Simulation summary

- MoZr2TaB8 (Pmmm): PET-OMat-S (machine-learned potential) ΔHf -0.74 eV per atom
- Cd6S5Te (P3m1): revPBE ΔHf -0.61 eV per atom
- TaNbW2Se8 (Pm): GGA-PBE (remark: doubtful: it includes the strain energy of another functional's geometry) ΔHf -0.38 eV per atom
- BiBa6Na2AsO12 (R-3): DFT-LDA ΔHf -2.48 eV per atom